Simulation summary

compound, space group, system, theory, remark, result
SrAu4CuGa2, "R-3m, No. 166", "(10-10) surface plane, 6.3 Å thin film", DFT-PBEsol, -, DOS within ~0.2 eV of EF 0.431 states/eV per atom
RbNiC2N2Cl, "I4/mmm, No. 139", "neutral Cl antisite on the N site (Cl_{N}), 28-site supercell", DD-PBE0, doubtful, theoretical max. energy gap near EF 1.766 eV; theoretical energy of the lowest unoccupied state relative to the highest occupied state 1.766 eV
Al5N4As, Cm, -, TM, -, DOS within ~0.4 eV of EF 0.089 states/eV per atom
ZrNi2Si2, "I4/mmm, No. 139", "Sn substitutional on Ni (Sn_{Ni}), sublattice concentration 1/10", PET-OMat-S (machine-learned potential), -, ΔE_sub 2.99 eV
potassium sulfhydrate (KHS), "Cmcm, No. 63", "P substitutional on S (P_{S}), sublattice concentration 1/8", PET-OMat-S+D3(BJ) (machine-learned potential), -, ΔE_sub 2.85 eV
CaPb3, "Pm-3m, No. 221", "neutral Ca antisite on the Pb site (Ca_{Pb}), 32-site supercell", DFT-r2SCAN, -, mean outward NN displacement Δr around the defect 0.023 Å; displacement d_max of the most displaced host atom 0.172 Å
ScAgZn2, "Fm-3m, No. 225", "(110) surface plane, 18.0 Å thin film", DFT (LDA), -, DOS within ~0.2 eV of EF 0.419 states/eV per atom
BaAg2GaGe, "P4/nmm, No. 129", "(100) surface plane, 4.5 Å thin film", DFT-r2SCAN, -, surface formation energy 0.74 J/m²
orthorhombic lanthanum titanium trioxide, -, "F substitutional on O (F_{O}) (5-fold site), 4.17% F-doped", DFT-r2SCAN, -, "a-axis length 5.624 Å; unit cell dimension b 7.901 Å; cell length c 5.571 Å; ⟨dNN⟩ (dopant site, 2-fold coordination) 2.141 Å; relative change in volume per atom 0.785 %"
Ti2CF2 MXene, -, -, PET-MAD-S 1.6 (machine-learned potential), doubtful: it includes the strain energy of another functional's geometry, enthalpy of formation -2.47 eV/atom
CuCdAlTe3, Cm, -, WC, -, theoretical VBM–CBM gap 0.37 eV
FePt2Au, "R-3m, No. 166", "(11-20) surface plane, 4.1 Å thin film", DFT-PBEsol, -, work function φ 5.00 eV